Computed values

r²SCAN on HSE06 geometries gives substitutional Ni on the Ti site (Ni$_{\mathrm{Ti}}$) in anatase titania (charge -2, spin 1, about D2d symmetry) a total spin population on the Ni atoms of 1.67 electrons, a total spin population on the O atoms of 0.25 electrons and a total spin population on the Ti atoms of 0.08 electrons.